Simulation summary

Compound  Space group  System  Functional  Remark  Maximum zone-center phonon frequency (no LO-TO splitting) [1/cm]  experiment
rutile germanium dioxide  P42/mnm  -2.25% equibiaxial strain in (110)  DFT-PBEsol  without LO-TO splitting  873  unstrained GeO2 (rutile, P42/mnm): highest zone-centre phonon = 870 cm⁻¹ (B2g Raman)
eta-Ti3N2  R-3m  at 5 GPa  hybrid DFT (HSE06)  without LO-TO splitting  588  -
CoNi3Pt2  P3m1  -  DFT-PBEsol  without LO-TO splitting  290  -
ZrMn2  I4/mmm  -  hybrid DFT (HSE06)  without LO-TO splitting  300  -
LaGa3Al2  P-3m1  -  DFT-PBEsol  without LO-TO splitting  257  -
beta-Ti3Au  Pm-3n  -  DFT-PBEsol  without LO-TO splitting  314  -
Ga5P2As3  I-4m2  -  PET-OMat-S (machine-learned potential)  without LO-TO splitting  346  -
GeHf2C3  P3m1  -  MACE-MPA-0 (machine-learned potential)  without LO-TO splitting  594  -
CsMgAuSe2  Cmme  cell parameters taken from CsMgAuTe2  DFT-PBEsol  without LO-TO splitting  302  -
scandium(III) selenide  P21/m  -  DFT (r2SCAN)  without LO-TO splitting  311  -
HfTaZn  Fmmm  -  DFT-PBEsol  without LO-TO splitting  290  -
Ga3AlP2As2  P3m1  +0.8% uniaxial strain parallel to [1-100]  DFT (r2SCAN)  without LO-TO splitting  420  -
Sc4N2O3  C2/m  -  PET-OMat-S+D3(BJ) (machine-learned potential)  without LO-TO splitting  771  -
InGa5Se5S  Cm  at a pressure of 3 GPa  rVV10  without LO-TO splitting  318  -
InGa2P3  Imm2  -  DFT-PBEsol  without LO-TO splitting  374  -
Cd2GeO4  I-42m  -  hybrid DFT (HSE06)  without LO-TO splitting  765  -
PbMg4S3Se2  C2/m  -  PET-OMat-S (machine-learned potential)  without LO-TO splitting  289  -
Be2CdZn2S5  R3m  +2% equibiaxial strain in (11-20)  MACE-MPA-0 (machine-learned potential)  without LO-TO splitting  556  -
AlLaCu  P4/nmm  -  hybrid DFT (HSE06)  without LO-TO splitting  274  -
V3Cu  Cmmm  -  DFT (LDA)  without LO-TO splitting  285  -
RhPt2Zn  I-4m2  -  DFT-PBEsol  without LO-TO splitting  212  -
Sr2Cu2Ga  Immm  -  DFT-PBEsol  without LO-TO splitting  193  -
BaPd2Pt2Ag  Imm2  -  DFT-PBEsol  without LO-TO splitting  231  -
GaAlB2P4  Amm2  -  hybrid DFT (HSE06)  without LO-TO splitting  697  -
RuCuP  F-43m  on the lattice of RuPdP  DFT (r2SCAN)  without LO-TO splitting  313  -
CdScAsSe  R3m  -  PET-OMat-S (machine-learned potential)  without LO-TO splitting  252  -
ScInN2  R-3m  at a pressure of 15 GPa  DFT-PBEsol  without LO-TO splitting  633  -
Ti2NbTa3N6  R3  -  PET-OMat-S (machine-learned potential)  without LO-TO splitting  542  -
CuBi2VO6  C2/m  -  DFT (r2SCAN)  doubtful: a missing or small moment may come from starting with too little spin, or none; without LO-TO splitting  654  -
β-nickel monoaluminide  -  -1% uniaxial strain parallel to [110]  DFT (r2SCAN)  without LO-TO splitting  318  -
In4NPAs2  R3m  +2% uniaxial strain parallel to [1-100]  DFT-PBEsol  without LO-TO splitting  492  -
SnO  Pca21  -  rVV10  without LO-TO splitting  480  -